Simulation summary

1. Sc5AsTe5 (C2/m): r2SCAN density of states within about 0.4 eV of the Fermi level 0.403 states/eV per atom
2. CuAgZnSiS2Te2 (C2): HSE06 formation energy -0.4 eV/atom
3. Fe4Ir, slab model of the (110) surface, around 9 Å thick, {310} surface in the parent cubic setting, substitutional Ru on the outermost Fe sites: GAM density of states within about 0.2 eV of the Fermi level 0.882 states/eV per atom, spin polarisation near the Fermi level -19.40 %, largest spin moment on one atom 3.051 μB
4. Hf3MoS4Te2Se2 (Cm): PET-MAD-S 1.6 (machine-learned potential) shear modulus (Hill average) 22.05 GPa, Young's modulus (Hill average) 56.31 GPa, highest zone-centre vibration of the computed cell 341.4 cm⁻¹, energy of mixing from Hf2S2TeSe and Mo2S2TeSe in the Imm2 structure 110.8 meV/atom, Poisson's ratio (Hill average) 0.277, longitudinal speed of sound in a polycrystal 3.284 km/s
5. BaIrIn4 (Pmma), mercury on the indium site (Hg_In) (next to 2 Ir), 1/16 substitution: SevenNet-l3i5 (machine-learned potential) substitution energy 0.4 eV
6. tetragonal SnTiO3: PBEsol volume 13 Å³/atom
7. Ga2AlP3 (Cc): DD-r2SCANH computed widest gap near the Fermi level 2.545 eV, computed gap between filled and empty levels 2.545 eV
8. Ti2FeRuAl4 (P-4m2): RPA@r2SCAN energy of mixing from TiRuAl2 and TiFeAl2 in the F-43m structure 1.914 meV/atom